Simulation summary

formula	space group	case	theory	remark	relaxation energy (charge 0, from the geometry of charge -1) [eV]	Huang Rhys factor (charge 0, from the geometry of charge -1)	effective phonon energy (charge 0, along the 0/-1 configuration coordinate) [meV]	relaxation energy (charge -1, from the geometry of charge 0) [eV]	Huang Rhys factor (charge -1, from the geometry of charge 0)	effective phonon energy (charge -1, along the 0/-1 configuration coordinate) [meV]
monoclinic HfO2	P2_1/c	P_O defect, on the O site with 3 Hf neighbours at a mean 2.08 Å, net spin 1 μB at charge 0 and 0 μB at charge -1	HISS	one charge is never the lowest (negative U); such values missed their lab check	0.99	24	34	1.03	24	37